DFT results

We ran r2SCAN+U on tetragonal CrZrTaO$_{6}$ in P4$_{2}$nm (300 K) and found that its 50% thermal conductivity accumulation frequency at 100 nm grain size is 92 cm⁻¹ and its 90% thermal conductivity accumulation frequency at 100 nm grain size is 265 cm⁻¹.